Simulation summary

SevenNet-0 (machine-learned potential) run on dreyerite (BiVO4), -1.2% [110] uniaxial strain finished: ΔE vs. the undeformed cell = 0.242 meV atom⁻¹, tension-positive uniaxial stress = -0.444 GPa
GGA-PBEsol run on orthorhombic AgYOS (Pmm2) (remark: doubtful) finished: static dielectric constant = 21
GGA-PBEsol run on rhombohedral Cd2SeTe (R3m), (0001) in-plane biaxial strain of -1% (remark: doubtful: the gap is so narrow that the bands may be crossed or inverted) finished: computed direct gap Eg,dir = 0.112 eV
r²SCAN run on tetragonal HfSnO4 (P-421m) finished: atomic volume = 12 Å^3/atom
PET-MAD-S 1.6 (machine-learned potential) run on Cs2SiCl2F4 (I4/mmm), -0.5% biaxial strain in the (110) plane finished: ΔE vs. the undeformed cell = 0.080 meV atom⁻¹, ⟨σ∥⟩ (tension positive) = -0.094 GPa
GGA-PBE run on hexagonal CrP (P63/mmc) finished: D(E) averaged from about 0.2 eV below to about 0.2 eV above EF = 0.626 states/eV per atom, average Fermi velocity = 3.479 10⁵ m/s
PET-OMat-S (machine-learned potential) run on La3TiAl2O9 (P4/mmm), +2% uniaxial strain along [110] finished: ΔE vs. the undeformed cell = 3.791 meV atom⁻¹, tension-positive uniaxial stress = 5.219 GPa
HSE run on trigonal Y2MgSe4 (P3m1), at 1.5 GPa finished: computed Eg = 1.0 eV
PW91 run on monoclinic WMo3N2 (Cm) finished: D(E) averaged from about 0.4 eV below to about 0.4 eV above EF = 0.613 states/eV per atom
GGA-PBEsol run on hexagonal IrCu (P-6m2), -2.25% [1-100] uniaxial strain, lateral dimensions fixed finished: mean nearest-neighbor separation = 2.610 Å, shortest Cu–neighbor distance in the first coordination shell = 2.610 Å, longest Cu–neighbour distance in the first coordination sphere = 2.655 Å
GGA-PBE run on HfNiSi (F-43m), -3% biaxial strain in the (001) plane finished: effective mass of electrons = 0.70 m₀
GGA-PBE run on SnSiO4 (C2) finished: atomic volume = 19 Å^3/atom
r²SCAN run on monoclinic PtReTe4 (P2/m) finished: D(E) averaged from about 0.2 eV below to about 0.2 eV above EF = 0.522 states/eV per atom, spin polarization P close to the Fermi level = -0.33 %, largest local spin magnetic moment μ_spin = 1.307 Bohr magnetons
MACE-MPA-0 (machine-learned potential) run on In3Ga2Sb5 (R3m), +0.75% biaxial strain in the (0001) plane finished: atomic volume = 34 Å^3/atom
GGA-PBE run on monoclinic GeSn5O6 (Cm), at the lattice parameters of CdSn5O6 finished: mean nearest-neighbor separation = 2.192 Å, ⟨dNN⟩ (Ge site, 4-fold coordination) = 2.118 Å
DFT-LDA run on B2 RuAl, at 4 GPa (remark: without LO-TO splitting) finished: ω_max(Γ) = 336 cm^-1
HSE06@PBE run on Zn2SSe (P3m1) finished: computed direct gap Eg,dir = 2.496 eV
GGA-PBEsol run on wurtzite MgO, -2.4% [1-100] uniaxial strain finished: cell parameter a = 3.247 Å, lattice parameter c = 5.086 Å, ρ = 2.840 g/cm^3, mean nearest-neighbor separation = 1.967 Å, shortest O–neighbor distance in the first coordination shell = 1.967 Å, longest O–neighbour distance in the first coordination sphere = 1.988 Å; vs measured: unstrained MgO (magnesia, Fm-3m): density = 3.58 g/cm³
GGA-PBE run on hexagonal GeSiO4 (P63), (0001) in-plane biaxial strain of -3% finished: ΔE vs. the undeformed cell = 7.954 meV atom⁻¹, ⟨σ∥⟩ (tension positive) = -2.365 GPa
DFT-LDA run on monoclinic Zn2PbSb (Pm) finished: D(E) averaged from about 0.2 eV below to about 0.2 eV above EF = 0.406 states/eV per atom, average Fermi velocity = 9.317 10⁵ m/s
GGA-PBEsol run on monoclinic SiO2 (C2/c), -1.5% [100] uniaxial strain finished: effective mass of electrons = 0.55 m₀; vs measured: SiO2 (amorphous): electron mass = 0.5 m_e (film, tunnelling effective mass, thermally grown thin oxide, Fowler-Nordheim tunnelling)
RPBE run on MnFePd3Ni3 (Amm2), +1.5% biaxial strain in the (001) plane finished: atomic volume = 14 Å^3/atom
GFN1-xTB (tight binding) run on monoclinic AlB5P6 (Cm), +0.8% [100] uniaxial strain finished: computed direct gap Eg,dir = 1.630 eV
PET-OMat-S (machine-learned potential) run on InLiTe (Pnma) finished: E_f = -0.6 eV/atom